First-principles data

NbMo3Se7Te (P3m1), -1% biaxial strain in the (0001) plane by DFT-LDA -> electronic DOS in a window of about ±0.4 eV centered on the Fermi energy 0.280 states/eV per atom
TiNbRu2Co2 (#44), (010) in-plane biaxial strain of +1.5% by HSE06 hybrid DFT -> cell volume per atom 13.7 Å³/atom